Simulation summary

With r²SCAN, we obtain for pyrochlore Pt2In2O7 (temperature: 300) a LTC in the direction of easiest heat flow at 300 K from the phonon Boltzmann equation at the r2SCAN level of 15.23 W/mK, a lattice contribution to the thermal conductivity at 300 K (directional average, single isotope per element, r2SCAN + BTE) of 15.27 W/mK, a Γ_4ph/Γ_total of heat-carrying phonons at 300 K (r2SCAN, BTE) of 7.0 %, a phonon mean free path at which the normalized cumulative κL reaches 0.5 (BTE with r2SCAN, T = 300 K) of 126.7 nm, a κph,a (300 K, r2SCAN BTE) of 15.23 W/mK and a lattice thermal conductivity along the b axis at 300 K (BTE, r2SCAN) of 15.23 W/mK.